First-principles data

| crystal | space group | system | functional | result | measured |
|---|---|---|---|---|---|
| ZnAl2O4 (zinc aluminate) | Imma | - | PET-OMat-S (machine-learned potential) | direction-averaged lattice contribution to the thermal conductivity at room temperature 13.16 W/m·K; κl,avg (300 K, no isotope scattering) 13.54 W/m·K | ZnAl2O4 (Fd-3m): thermal conductivity 27.3 W/(m K) (ceramic, 97.0% dense, xenon flash) |
| MgZnO2 | P-6m2 | +2.4% uniaxial strain along [1-100] | DFT (r2SCAN) | direction-averaged lattice contribution to the thermal conductivity at room temperature 27.82 W/m·K; lattice thermal conductivity κ⊥ (normal to c) at room temperature 24.12 W/m·K; phonon thermal conductivity along the c-axis at room temperature 35.23 W/m·K; κl,avg (300 K, no isotope scattering) 28.85 W/m·K | - |